{"formula": "Ru(CO)2 on O/Ru(0001) at an O precoverage of 11.8 atoms/nm²", "case": "A = 1.02 nm²", "xc": "RPBE//rev-vdW-DF2", "remark": "the same calculation in rev-vdW-DF2 missed its lab check on clean surfaces; a ligand is bound by another atom than usual", "ΔΔE_ads vs. clean surface (positive = weaker binding) [eV]": 0.98}